Calculated properties

Formula; Symmetry; Functional; Lattice constant a [Å]; Lattice constant c [Å]; lab value
alpha-O3U; P-3m1; DFT (PBEsol); 3.762; 4.115; a = 3.963, c = 4.16 Å (UO3(I), hexagonal, X-ray diffraction)